First-principles data

PBE run on Al₃Sc₂Li in P3̄m1, No. 164 finished: theoretical bandgap energy = 0.00 eV
HSE06 run on barium thorate in R3̄c, No. 167 finished: theoretical bandgap energy = 5.22 eV
r²SCAN run on Nb2RuB6 in P6/mmm finished: theoretical bandgap energy = 0.00 eV
HSE06 run on Mg₄BaSiP₂ in P4/mmm, No. 123 finished: theoretical bandgap energy = 0.92 eV
r²SCAN run on zinc tin nitride in Pmc2₁, No. 26 finished: theoretical bandgap energy = 0.47 eV
r²SCAN run on GaAgI₄ in P4̄2c, No. 112 finished: theoretical bandgap energy = 2.69 eV
PBE run on Sn₄PdNa₂Cs₂ in C2/c, No. 15 finished: theoretical bandgap energy = 0.33 eV
r2SCAN+rVV10 run on Gd₂NI₃ in C2/m, No. 12 finished: theoretical bandgap energy = 1.36 eV
HSE06 run on CdRb₄I₆ in Im3̄m, No. 229 finished: theoretical bandgap energy = 3.22 eV
r²SCAN run on YTh3As4 in Pm-3m finished: theoretical bandgap energy = 0.00 eV
r²SCAN run on Ta₂HfYbGe₂ in P4mm, No. 99 finished: theoretical bandgap energy = 0.00 eV
HSE06 run on Th2AsN2 in P-3m1 finished: theoretical bandgap energy = 0.00 eV